Simulation summary

## TiPdPtIn (F-43m)
HSE results
remark: without LO-TO splitting
maximum zone-center phonon frequency (no LO-TO splitting): 191 cm⁻¹

## MgHfN2 (R-3m), under 7.5 GPa
r²SCAN results
volume: 10.7 Å³ per atom

## TaNbCo (Fmmm)
LDA results
N(E) within ~0.2 eV of EF: 0.879 states/eV per atom

## Ni2BiPO7 (Cm), on the lattice of Ni2VPO7
r²SCAN results
lowest optical-branch frequency at the BZ center (negative for an imaginary mode): 62.91 cm⁻¹

## CsMgBr3 (P63/mmc)
r²SCAN results
lowest optical-branch frequency at the BZ center (negative for an imaginary mode): 33.20 cm⁻¹
average lattice thermal conductivity at 300 K: 0.839 W/m-K
lattice thermal conductivity perpendicular to the c axis at 300 K: 0.338 W/m-K
lattice thermal conductivity parallel to c (300 K): 1.842 W/m-K
average lattice thermal conductivity of the isotopically pure crystal at 300 K: 0.847 W/m-K

## KAgTe (P-6m2)
LDA results
elastic tensor component C13: 9.83 GPa
elastic tensor component C33: 34.10 GPa
elastic tensor component C44: 9.83 GPa
Poisson's ratio νH in the Hill approximation: 0.287
vL (polycrystal): 3.283 km s⁻¹
vt (polycrystal): 1.796 km s⁻¹

## ScCuSe2 (P-421m)
r²SCAN+D3(BJ) results
harmonic average of the effective mass of holes over crystal directions: 0.671 m₀

## Mg2YBiO6 (R3)
r²SCAN results
remark: without LO-TO splitting
maximum zone-center phonon frequency (no LO-TO splitting): 622 cm⁻¹